Calculated properties

Compound, Space group, Functional, Average distance from the Sn site to its 4 nearest neighbors [angstrom]
SnSiGeO6, "P2, No. 3", DFT (PBE), 1.947
SnSiO4, "P2_1, No. 4", DFT (PBE), 1.965
Sn7Si5, "C2, No. 5", DFT (PBEsol), 2.685
MgZnSn2O6, "Cm, No. 8", DFT (PBEsol), 2.047
tin dioxide, "Cc, No. 9", DFT (PBE), 1.967
Ge3Sn3N8, "Pm, No. 6", DFT (PBEsol), 2.019
MgSn2ZnO4, "Pm, No. 6", DFT (PBEsol), 2.401
MgHg3Sn2Se8, "C2, No. 5", DFT (PBE), 2.588
Ge11Sn3, "Cm, No. 8", DFT (r2SCAN), 2.627
Sn3Si3N8, "C2, No. 5", DFT (r2SCAN), 2.032
Sn2SSe3, "C2, No. 5", DFT (PBEsol), 2.517
GeSn5N8, "Pm, No. 6", DFT (PBE), 2.055